DFT results

Formula; System; Method; Remark; Log10 of the net rate per site in s⁻¹, ignoring competing reactions (150 °C); Log10 of the net rate per site in s⁻¹, ignoring competing reactions (250 °C); Log10 of the net rate per site in s⁻¹, ignoring competing reactions (350 °C)
bare Ru(0001); "reaction [C2H3O2]* + HfCpCl3 → Cl* + [C2H3O2]Hf(C5H5)Cl2* (HfCpCl3 = trichloro(cyclopentadienyl)hafnium) at a full inhibitor layer of acetic acid (bound by AcOH → C2H3O2* + ½ H2; 7.6 per nm²), less one molecule per cell,, 1.57 nm² cell, gas at 10 Pa"; transition-state theory on optB88-vdW//r2SCAN+rVV10; "not checked against measurements; with estimated vibrations"; -7.2; -6.3; -5.6